Computed values

cubic ZrN in Fm$\bar{3}$m, stretched equally in all directions within (100), thickness unconstrained / r2SCAN (remark: past the first instability in r2SCAN) / bond distance r_Zr–N (bond with the largest elongation, ε$_{biaxial}$ = 10%): 2.522 Å / bond distance r_Zr–N (bond with the largest elongation, ε$_{biaxial}$ = 12%): 2.568 Å / bond distance r_Zr–N (bond with the largest elongation, ε$_{biaxial}$ = 14%): 2.614 Å / bond distance r_Zr–N (bond with the largest elongation, ε$_{biaxial}$ = 16%): 2.660 Å / bond distance r_Zr–N (bond with the largest elongation, ε$_{biaxial}$ = 18%): 2.706 Å / bond distance r_Zr–N (bond with the largest elongation, ε$_{biaxial}$ = 20%): 2.752 Å